Simulation summary

Q: What does DFT-r2SCAN give for Ce-doped InGaZnO4 (R3m, 11.1% of In sites substituted, 1.4×10²¹ cm⁻³) (layered Ga/Zn ordering, periodically repeated neutral impurities, r2SCAN lattice of the pure host crystal, spin-orbit coupling not included) (remark: not checked against measurements; dopant states pin the Fermi level, so the carrier count is an estimate)?
A: The mean energy of the minority-spin Ce f level in the conduction band (above the valence band edge) is 4.48 eV, the bottom of the minority-spin Ce f level in the conduction band (above the valence band edge) is 4.23 eV, the top of the minority-spin Ce f level in the conduction band (above the valence band edge) is 4.93 eV, the filling of the minority-spin Ce f level in the conduction band is 0.0 % and the share on Ce of the minority-spin Ce f level in the conduction band is 91 %.